According to r2SCAN+rVV10, monoclinic Tl2Pb2Te3 (No. 12) has an avg. Bader vol. (Tl) of 33.5 Å^3, an avg. Bader vol. (Pb) of 30.1 Å^3 and an avg. Bader vol. (Te) of 39.9 Å^3.